Simulation summary

- orthorhombic HfO₈Ti₂Zr [C222], +1.5% uniaxial strain parallel to [010]: mBJ (remark: doubtful) electron effective mass 1.16 m_e
- NaMgNdHg [F-43m], -2% uniaxial strain along [001]: DFT (PBEsol) (remark: not the ground state) volume 26 Å³/atom
- monoclinic InN₄Sc₂Y [P2/m]: WC (remark: doubtful: it includes the strain energy of another functional's geometry) formation energy -1.4 eV/atom
- sinoite (N₂OSi₂), (010) biaxial strain, ε = -1.5%: r2SCAN meta-GGA (remark: doubtful) hole mass (harmonic mean over directions) 2.857 m_e
- tetragonal BaO₆Ru₂Sr [P4/mmm]: SevenNet-0 (machine-learned potential) volume 13 Å³/atom
- α-RuP4 [P21/c]: PW91 (remark: doubtful: it includes the strain energy of another functional's geometry) formation energy -0.5 eV/atom
- RbCu4S3 [P4/mmm]: DFT (PBE) density of states within about 0.2 eV of the Fermi level 0.517 states/eV per atom
- brownmillerite-type In₂O₅Sr₂: PBE+D3 formation energy -2.2 eV/atom
- fluorite-type CoSi₂: DFT (PBEsol) lattice constant a 5.313 Å, density 5.098 g/cm³, mean distance to the nearest neighbour 2.301 Å [expt.: a = 5.36 Å (fluorite, 298 K), density 4.92 g/cm³ (CaF2 type)]
- HfTe2 [P-3m1], -3% uniaxial strain along [1-100]: PBE+D3(BJ) volume 28 Å³/atom
- LuBiSc2O6 [P4/mmm], on the lattice of LuBiAl2O6: DFT-LDA calculated band gap 1.2 eV
- Ba2SrZr3O9 [P4/mmm]: DFT (PBE) calculated smallest direct gap 3.479 eV
- tetragonal Br₃Cl₃Cs₂Ge₂ [P4̄m2]: PBEsol+D3 hole mass (harmonic mean over directions) 0.040 m_e
- cubic C₇Ge [P4̄3m], (001) plane strained biaxially by +1%, remaining dimensions unchanged: DFT (PBEsol) calculated smallest direct gap 2.195 eV
- hexagonal MoSeTe [P6̄m2]: GW (G0W0@LDA) (remark: doubtful) calculated band gap 1.1 eV
- trigonal AlAs₆Ga₃In₂ [P3m1], (0001) biaxial strain, ε = +0.5%: DFT-LDA volume 24 Å³/atom